First-principles data

TaCo$_{2}$Ni intermetallic in R$\bar{3}$m
functional: r²SCAN
density of states within about 0.4 eV of the Fermi level: 0.511 states/eV per atom
spin polarisation near the Fermi level: -43.40 %
largest spin moment on one atom: 0.678 μB

tantalum tungsten silicide TaWSi$_{4}$ in P$\bar{1}$
functional: WC
theoretical band gap: 0.00 eV

gallium aluminum selenide GaAlSe$_{3}$ in Cm
functional: GGA-PBEsol
mean electron effective mass: 0.18 m_e

KNaSb$_{2}$O$_{6}$ in R3, neutral missing Sb atom (v$_{\mathrm{Sb}}$) (site 1 of 2), 30-atom cell, μ$_{i}$ = μ$_{i}$(pure element)
functional: PET-OMat-S (machine-learned potential)
formation energy: 12.25 eV

PtNiAg$_{2}$Al$_{6}$ intermetallic in Cm, substitutional Si impurity at the Al site (Si$_{\mathrm{Al}}$) (next to 3 Ag, 6 Al, 1 Ni and 1 Pt), Si doping level: 5.56%
functional: GGA-PBE
density of states within about 0.4 eV of the Fermi level: 0.233 states/eV per atom

CaY2Te2Se2 in P2/m
functional: GGA-PBEsol
hole mass (harmonic mean over directions): 0.298 m_e
shear modulus (Hill average): 25.52 GPa
Young's modulus (Hill average): 62.87 GPa
highest zone-centre vibration of the computed cell: 218.5 cm⁻¹
energy of mixing from CaY2Te4 and CaY2Se4 in the P2/m structure: 6.327 meV/atom
Poisson's ratio (Hill average): 0.232

ThPt$_{2}$ intermetallic in Fd$\bar{3}$m
functional: r²SCAN
lattice constant a: 7.801 Å

A15 Mo3Os in Pm-3n, Co substituting for Os, 1 in 8
functional: r²SCAN
density of states within about 0.4 eV of the Fermi level: 0.931 states/eV per atom
spin polarisation near the Fermi level: -1.46 %
net spin moment of the cell: 2.484 μB
largest spin moment on one atom: 1.736 μB